Compound & Symmetry & Case & Theory & Result \\
\hline
(11$\bar{2}$0) SnInSb surface & R3m, No. 160 & film thickness 6.3 Å & r²SCAN+SOC & work function Φ 4.10 eV \\
Ni$_{8}$Co$_{3}$Fe & P$\bar{3}$1m, No. 162 & - & DFT (r2SCAN) & net spin moment 1.15 Bohr magnetons per atom \\